Computed values

According to DFT-r2SCAN, PbTi(BO$_3$)$_2$ [R$\bar{3}$, No. 148] has an electron effective mass of 3.90 m₀. At the DFT-r2SCAN level, SrPbSiO$_4$ [P2$_1$2$_1$2$_1$, No. 19] shows an electron effective mass of 1.20 m₀. At the r2SCAN+U+rVV10 level, K$_3$Mn$_2$SnCl$_9$ [P$\bar{3}$m1, No. 164] shows an electron effective mass of 1.20 m₀. According to DFT-r2SCAN, LaThTaN$_4$ [I4mm, No. 107] has an electron effective mass of 0.23 m₀. According to DFT-r2SCAN, CaTiGe$_2$O$_7$ [C2, No. 5] has an electron effective mass of 5.80 m₀. At the DFT-r2SCAN level, Sr2SiO4 [P21/m] shows an electron effective mass of 0.45 m₀. According to DFT-r2SCAN, Th$_2$NpN$_5$ [C2/c, No. 15] has an electron effective mass of 15.00 m₀. At the DFT-r2SCAN level, FrSeF$_6$ [R$\bar{3}$m, No. 166] shows an electron effective mass of 6.80 m₀. At the r2SCAN+rVV10 level, C$_8$H$_{12}$Ag$_2$N$_4$O$_6$S [C2/c, No. 15] shows an electron effective mass of 1.80 m₀. According to r2SCAN+U+rVV10, Tl$_2$SrMnCl$_6$ [R$\bar{3}$, No. 148] has an electron effective mass of 0.86 m₀. According to DFT-r2SCAN, olivine LiCdPO$_4$ has an electron effective mass of 0.47 m₀. At the DFT-r2SCAN level, ZnHfO$_3$ [R$\bar{3}$c, No. 167] shows an electron effective mass of 0.42 m₀. At the DFT-r2SCAN level, Cs3KAu4 [Pmmm] shows an electron effective mass of 0.30 m₀. At the r2SCAN+rVV10 level, SiH$_2$SeS [P1, No. 1] shows an electron effective mass of 0.42 m₀. At the r2SCAN+rVV10 level, Cs$_2$KPtO$_2$ [Pnnm, No. 58] shows an electron effective mass of 3.90 m₀. According to r2SCAN+U+rVV10, RbCo$_2$ScCl$_8$ [C2/m, No. 12] has an electron effective mass of 24.00 m₀. According to r2SCAN+rVV10, RbBr$_6$Cl [P1, No. 1] has an electron effective mass of 13.00 m₀. At the r2SCAN+U level, KLiCoO$_3$ [Cmcm, No. 63] shows an electron effective mass of 1.30 m₀. According to r2SCAN+rVV10, C$_{26}$H$_{26}$Br$_2$O$_2$P$_2$ [P$\bar{1}$, No. 2] has an electron effective mass of 4.20 m₀. At the r2SCAN+U level, Ba$_2$Fe$_2$Ti$_4$O$_{13}$ [C2/m, No. 12] shows an electron effective mass of 22.00 m₀. At the DFT-r2SCAN level, Ag2Co2NpS6 [C2/m] shows an electron effective mass of 1.60 m₀. At the r2SCAN+rVV10 level, Cs$_3$At$_2$Br [P$\bar{3}$m1, No. 164] shows an electron effective mass of 0.33 m₀. According to r2SCAN+rVV10, C$_8$H$_{12}$Cl$_6$N$_6$O$_2$Sn [P$\bar{1}$, No. 2] has an electron effective mass of 4.00 m₀. According to r2SCAN+rVV10, GeS$_2$ (germanium(IV) sulfide) [P4$_2$/nmc, No. 137] has an electron effective mass of 0.26 m₀.